Within r²SCAN, rhombohedral CmAuAl$_4$Ge$_2$ in R$\bar{3}$m, rhombohedral is found to have an abs(m$_s$) on Cm (SOC) of 6.69 μ_B and a net spin moment with SOC of 7.04 μB per formula unit.
Within r²SCAN, CrB-type strontium monogermanide is found to have an ε$_2$^inter(3 eV) of 13 and an ε$_2$^inter(5 eV) of 5.7.